Zr<sub>33.33</sub>O<sub>66.67</sub> glass, gold at an interstitial site (Au<sub>i</sub>), ⟨…⟩ over sites by HSE (remark: this method missed its lab check; a learned potential made the glass) → vertical charge transition level above the VBM, charge +3 to +2 3.43 eV, vertical (Franck–Condon) +3 → +2 transition level below the CBM 1.78 eV, vertical charge transition level above the VBM, charge +2 to +3 0.24 eV, vertical (Franck–Condon) +2 → +3 transition level below the CBM 4.97 eV, vertical charge transition level above the VBM, charge +2 to +1 2.83 eV, vertical (Franck–Condon) +2 → +1 transition level below the CBM 2.38 eV
Si<sub>33.33</sub>O<sub>66.67</sub> glass, tungsten replacing silicon (W<sub>Si</sub>), ⟨…⟩ over sites by HSE (remark: this method missed its lab check; a learned potential made the glass; HSE06 spreads holes too much in silica; often inside a band) → vertical charge transition level above the VBM, charge 0 to -1 7.86 eV, vertical (Franck–Condon) 0 → -1 transition level below the CBM -0.36 eV
Si<sub>42.86</sub>N<sub>57.14</sub> glass, magnesium replacing silicon (Mg<sub>Si</sub>), ⟨…⟩ over sites by HSE (remark: this method missed its lab check in oxides; a learned potential made the glass; only 1 of 6 sites gave a value) → vertical charge transition level above the VBM, charge -2 to -1 0.48 eV, vertical (Franck–Condon) -2 → -1 transition level below the CBM 4.00 eV
Al<sub>40</sub>O<sub>60</sub> glass, silver replacing aluminum (Ag<sub>Al</sub>), ⟨…⟩ over sites by HSE (remark: this method missed its lab check; a learned potential made the glass) → vertical charge transition level above the VBM, charge -2 to -1 0.99 eV, vertical (Franck–Condon) -2 → -1 transition level below the CBM 4.47 eV